monoclinic CrCuTe4 (space group #10), -1.5% (100) biaxial strain by HSEsol => density of states within about 0.2 eV of the Fermi level 0.219 states/eV per atom, spin polarisation near the Fermi level 11.45 %, largest spin moment on one atom 3.281 μB, energy relative to the unstrained cell 3.512 meV/atom, mean in-plane stress, positive in tension -1.481 GPa